DFT results

| compound | symmetry | system | functional | remark | result |
|---|---|---|---|---|---|
| V5GaGe2 | C2/c, no. 15 | neutral Ge-on-Ga antisite, 32-atom supercell | DFT (r2SCAN) | - | mean radial displacement of the defect's first coordination shell (positive outward) -0.008 angstrom; largest displacement of a host atom 0.020 angstrom |
| WPd12 | Im-3, no. 204 | neutral Pd vacancy, 26-atom supercell | r2SCAN+SOC | - | density of electronic states g(E) within roughly 0.4 eV on either side of the Fermi level 1.029 states/eV per atom |
| Hf2InTe4 | P2/m, no. 10 | neutral In-on-Hf antisite (site 2 of 2), supercell size: 28 atoms, reference: pure elements | hybrid DFT (HSE06) | doubtful: it includes the strain energy of another functional's geometry | formation energy E_f 1.38 eV |
| SnPO3F | P2_1/c, no. 14 | - | hybrid DFT (HSE06) | - | calculated energy gap 4.45 eV |